First-principles data

Al2 Cu1 Ni1 Ru2 (P4mm, #99), 10 GPa by WC -> calculated band gap 0.00 eV
B4 Co1 Fe2 La2 Pt1 (C222, #21), +1.5% strain along the [001] axis, no transverse cell relaxation by vdW-DF3-opt1 -> density of states within about 0.2 eV of the Fermi level 0.492 states/eV per atom
Sc1 Si4 Ti1 Zr4 (P4/m, #83) by r²SCAN+SOC -> volume 18.2 Å³/atom
H2 I1 K1 (P2<sub>1</sub>/m, #11) by rev-vdW-DF2 (remark: without LO-TO splitting) -> highest zone-center phonon frequency 4320 cm-1
CoPd2IrGe8 (C2), at 6 GPa by MS-PBEl -> density of states within about 0.4 eV of the Fermi level 0.286 states/eV per atom
Ni1 Pt2 Rh21 (Immm, #71) by PBEsol -> formation energy 0.01 eV/atom
Co1 Mn5 Ni1 (R3m, #160), (0001) biaxial strain, ε = +2% by HSE06 -> calculated band gap 0.00 eV
2H-tungsten disulphide (P6<sub>3</sub>/mmc, #194), shear strain of +3.6% between the [1-100] and [0001] directions by rVV10 -> energy relative to the unstrained cell 1.038 meV/atom, shear stress 0.472 GPa
Nb3Co2Cu2 (I4/mmm), at 3 GPa by r2SCAN -> lattice constant a 3.170 Å, lattice constant c 19.49 Å, density 8.881 g/cm³, mean distance to the nearest neighbour 2.549 Å, mean distance from the Nb site to its 14 nearest neighbours 2.856 Å
ruthenium metal (Ru), shear strain of +2.25% between the [1-100] and [0001] directions by BEEF-vdW -> density of states within about 0.2 eV of the Fermi level 0.886 states/eV per atom, mean Fermi velocity 6.048 10⁵ m/s, energy relative to the unstrained cell 3.984 meV/atom, shear stress 4.060 GPa
Ni2AuZn (I4/mmm) by PET-OMat-S (machine-learned potential) -> bulk modulus 155 GPa
CsMnFeCl6 (P-31c) by SOGGA (remark: not the ground state; doubtful: the gap is so narrow that the bands may be crossed or inverted) -> calculated band gap 0.04 eV